DFT results

| Compound | Space group | Theory | Bulk modulus [GPa] | experiment |
|---|---|---|---|---|
| L12 Zr3Al | - | HSE06 | 104 | - |
| In | I4/mmm | optB88-vdW | 35 | bulk modulus = 41.1 GPa (fct) |